{"formula": "Au1 Ni3 Sb8", "sg": "R-3", "case": "neutral Sb antisite on the Au site, pure-element reservoirs, 48-atom supercell", "xc": "BEEF-vdW", "remark": "doubtful: it includes the strain energy of another functional's geometry", "energy of formation [eV]": 0.87}
{"formula": "B2 Ba2 Co1 O6", "sg": "C2/m", "case": "(100) facet, 12.5 Å thick film", "xc": "HSE", "remark": "not the ground state", "mean NN distance [angstrom]": 1.687, "vertical distance between the film's topmost and bottommost nuclei [angstrom]": 12.22, "smallest interatomic separation [angstrom]": 1.345}
{"formula": "Ir1 Pd1 Rh1", "sg": "P-3m1", "xc": "GGA-PBEsol", "N(E) within ~0.4 eV of EF [states/eV per atom]": 1.233}
{"formula": "Cu3SbSe4", "sg": "I-42m", "xc": "v2-sregTM", "N(E) within ~0.4 eV of EF [states/eV per atom]": 0.362}
{"formula": "Ag1 Al1 Se2", "sg": "R-3m", "case": "(11-20) facet, 7.4 Å thick film", "xc": "SCAN", "remark": "doubtful: it includes the strain energy of another functional's geometry", "surface formation energy [J m-2]": 0.21}
{"formula": "Cu1 P1 S1", "sg": "Pnma", "case": "(010) facet, 8.8 Å thick film", "xc": "HSE", "work function [eV]": 5.20}
{"formula": "Bi1 Cs1 Ga1 H1", "sg": "P3m1", "xc": "r²SCAN", "Hill-averaged shear modulus GH [GPa]": 13.66, "Hill-averaged Young's modulus [GPa]": 34.31, "elastic tensor component C11 [GPa]": 54.84, "elastic tensor component C12 [GPa]": 16.88, "elastic tensor component C13 [GPa]": 11.95, "elastic tensor component C33 [GPa]": 29.93}
{"formula": "Mo1 W6", "sg": "Fmmm", "case": "(010) facet, 8.9 Å thick film", "xc": "PET-MAD-S 1.6 (machine-learned potential)", "surface formation energy [J m-2]": 3.45}
{"formula": "Ge1 S1 Y1", "sg": "P4/nmm", "case": "(101) facet, 13.7 Å thick film", "xc": "r²SCAN", "mean NN distance [angstrom]": 2.650, "vertical distance between the film's topmost and bottommost nuclei [angstrom]": 13.35, "smallest interatomic separation [angstrom]": 2.496}
{"formula": "In2 Mg4 N1", "sg": "I4_1/amd", "case": "neutral In monovacancy, periodic cell with 28 atoms", "xc": "WC", "N(E) within ~0.4 eV of EF [states/eV per atom]": 0.242}
{"formula": "Zr3CuAl3Si2", "sg": "P31m", "case": "Zn substituting for Al, 1 in 9", "xc": "PET-OMat-S (machine-learned potential)", "substitution energy [eV]": 0.23}
{"formula": "ordered Sc0.375Ga0.25Al0.375N", "sg": "P3m1", "xc": "DFT-LDA", "calculated widest gap in the density of states around EF [eV]": 2.656, "calculated electronic gap between occupied and empty levels [eV]": 2.656}
{"formula": "MoSi2-type Ti2Pd", "sg": "I4/mmm", "case": "V substituting for Ti, 25% V", "xc": "r²SCAN", "N(E) within ~0.4 eV of EF [states/eV per atom]": 0.960}
{"formula": "Co1 Cu1 In1 Nb1", "sg": "F-43m", "xc": "r²SCAN", "formation energy [eV/atom]": 0.00}
{"formula": "Al1 La5 Mg4", "sg": "P4/mmm", "xc": "PET-OMat-S (machine-learned potential)", "Hill-averaged shear modulus GH [GPa]": 18.84, "Hill-averaged Young's modulus [GPa]": 47.90, "elastic tensor component C11 [GPa]": 44.80, "elastic tensor component C12 [GPa]": 29.40, "elastic tensor component C13 [GPa]": 29.91, "elastic tensor component C33 [GPa]": 45.64}
{"formula": "As8 Ge1 Hg2 Mg2 Pb3", "sg": "C2", "xc": "PET-OMat-S (machine-learned potential)", "volume [A^3/atom]": 29.6}
{"formula": "B4 Mn1 Nb1 Ta1", "sg": "Imm2", "xc": "GGA-PBEsol", "lowest optical phonon frequency at Γ (imaginary shown as negative) [cm^-1]": 168.6}
{"formula": "Ag2 Au6 Mn1", "sg": "C2/m", "xc": "GGA-PBEsol", "N(E) within ~0.4 eV of EF [states/eV per atom]": 0.314, "spin polarization near the Fermi level [%]": -10.73, "highest spin moment of any atom [μB]": 4.073}
{"formula": "Lu4SnGeTe2", "sg": "I-4", "xc": "LAK", "remark": "doubtful: it includes the strain energy of another functional's geometry", "formation energy [eV/atom]": -0.53}
{"formula": "Ga1 I2", "sg": "Cm", "case": "Br substitutional on I (site 3 of 3), site fraction 1/16", "xc": "r2SCAN+rVV10", "a-axis length [angstrom]": 8.251, "b [angstrom]": 10.26, "unit-cell edge length c [angstrom]": 6.966, "mean separation between the doped site and its nearest neighbour (NN) [angstrom]": 2.368, "change in average atomic volume [%]": -1.547}
{"formula": "Cd7 S2 Se3 Te2", "sg": "Cm", "case": "I substitutional on Te (site 1 of 2), site fraction 1/6", "xc": "vdW-DF3-opt2", "remark": "doubtful: it includes the strain energy of another functional's geometry", "substitution energy [eV]": -0.06}
{"formula": "As1 Fe2 Ni9", "sg": "P4/mmm", "case": "Bi substitutional on As, site fraction 1/4", "xc": "BEEF-vdW", "N(E) within ~0.4 eV of EF [states/eV per atom]": 0.864, "spin polarization near the Fermi level [%]": -49.96, "net spin magnetization integrated over the cell [μB]": 40.66, "highest spin moment of any atom [μB]": 2.909}
{"formula": "In1 P1 S2 Se2", "sg": "P1", "case": "Zn substitutional on In, site fraction 1/6", "xc": "r2SCAN+D3(BJ)", "substitution energy [eV]": 1.06}
{"formula": "Cu2 Si2 Yb1", "case": "slab cut parallel to the (100) plane, ca. 8 Å thick, outermost copper exchanged for silver", "xc": "SOGGA", "N(E) within ~0.2 eV of EF [states/eV per atom]": 0.425}